DFT results

Calculations on ordered Cd0.125Zn0.875O in P3m1, trigonal with DFT (r2SCAN) yield a volume per atom of 12.3 A^3/atom.

Calculations on Ir2B3 in P63/mmc, hexagonal with DFT (r2SCAN) yield a computed VBM–CBM gap of 0.00 eV.